Calculations on C2GeNb in P3m1 (biaxial ε∥ = -1%, (0001) plane) with DFT-r2SCAN yield a strain normal to the (0001) plane of 0.576 %.
With DFT (LDA), we obtain for Co4PdPt3 in P-6m2 a density of states within about 0.2 eV of the Fermi level of 1.024 states/eV per atom, a spin polarisation near the Fermi level of -66.82 % and a largest spin moment on one atom of 1.872 μB.
Calculations on Cl5HSi2 in P2_1/c (P = 1.5 GPa) with HSEsol yield a calculated smallest direct gap of 5.818 eV and a hole mass (harmonic mean over directions) of 2.267 m_e.
Calculations on Cu4Sn2Te5S in Cm with MACE-MPA-0 (machine-learned potential) yield a volume of 28.0 Å³ per atom.
Calculations on HgZn3S3Te in R3m (-0.8% biaxial strain in the (0001) plane) with DFT-r2SCAN yield a volume of 22.8 Å³ per atom.
Calculations on AuF6Ta in R-3 with PBE0 yield a calculated smallest direct gap of 4.658 eV.
With DFT (LDA), we obtain for AuC2GeMo4 in P-6m2 (-2.4% [11-20] uniaxial strain) a density of states within about 0.2 eV of the Fermi level of 0.582 states/eV per atom.
Calculations on Ga2MnPt in P4/mmm with DFT-PBEsol (remark: not the ground state) yield a magnetocrystalline anisotropy per volume (positive for an easy axis) of 2.488 MJ/m³, an orbital moment of the most magnetic element of 0.024 μB, a Poisson's ratio (Hill average) of 0.357, a longitudinal speed of sound in a polycrystal of 4.331 km/s, a transverse speed of sound in a polycrystal of 2.041 km/s and an elastic Debye temperature of 285.7 K.
Calculations on Nb4GaO8 in F-43m with DFT-PBEsol yield a volume of 11.7 Å³ per atom.
With DFT-PBEsol, we obtain for HfLiPbRh in F-43m a shear modulus (Hill average) of 58.30 GPa, a Young's modulus (Hill average) of 152.2 GPa, an elastic constant C11 of 180.3 GPa, an elastic constant C12 of 105.4 GPa and an elastic constant C44 of 78.48 GPa.
Calculations on AlBPSb in Pm with PBEsol+D3(BJ) yield a calculated band gap of 0.00 eV.
With SCAN, we obtain for BiCuIn2 in R3m (biaxial ε∥ = +2.4%, (0001) plane) a density of states within about 0.2 eV of the Fermi level of 0.383 states/eV per atom and a mean Fermi velocity of 9.884 10⁵ m/s.
With DFT-HSE06, we obtain for HgInLaS3 in Cmcm (+1% [100] uniaxial strain) a calculated smallest direct gap of 1.538 eV.
With PET-OMat-S (machine-learned potential), we obtain for Cd2Pb2Se5Sn in R3m (R3m configuration, 12% heteroatomic pairs) a highest zone-centre vibration of the computed cell of 155.1 cm⁻¹ and an energy relative to the R-3m order with 0% unlike pairs of -0.666 meV/atom.
Calculations on Ba2Zn7Sn in P-4m2 with DFT-PBEsol yield a volume of 21.9 Å³ per atom.
With DFT-r2SCAN, we obtain for Cs3TaSe4 in I-42m a volume of 51.4 Å³ per atom.
With optB88-vdW, we obtain for C2PbSi in Pmm2 (remark: doubtful) a mean Fermi velocity of 6.943 10⁵ m/s.
Calculations on Y2CuGe6 in Amm2 (+1% uniaxial strain along [010]) with PET-OMat-S (machine-learned potential) yield a volume of 19.9 Å³ per atom.
With DFT-r2SCAN, we obtain for O6PbSnTi2 in Amm2 (ε = -1.5% along [100], all other strain components zero) (remark: doubtful) a mean electron mass of 1.25 electron masses.
With DFT-r2SCAN, we obtain for La2MgO6Sn in R-3 a lattice constant a of 5.706 Å, a lattice constant c of 13.71 Å, a density of 6.661 g/cm³ and a mean distance to the nearest neighbour of 2.121 Å.
With DFT-HSE06, we obtain for CSb2Sc4 in I4/mmm a bulk modulus of 85 GPa.
With SevenNet-l3i5 (machine-learned potential), we obtain for Li4NiPtSe4 in Cm a volume of 18.0 Å³ per atom.
Calculations on CoCu2Mo in P4/mmm with DFT-r2SCAN (remark: doubtful: it relaxed to a cell whose proportions differ from the given one's by over 8%) yield a density of states within about 0.2 eV of the Fermi level of 0.824 states/eV per atom, a mean Fermi velocity of 2.666 10⁵ m/s, a spin polarisation near the Fermi level of 11.53 % and a largest spin moment on one atom of 1.981 μB.
With DFT-PBEsol, we obtain for TiCoNi2 in P4/mmm (+2% biaxial strain in the (001) plane, other dimensions held) an orbital moment of the most magnetic element of 0.032 μB, an energy relative to the unstrained cell of 12.08 meV/atom and a mean in-plane stress, positive in tension of 8.748 GPa.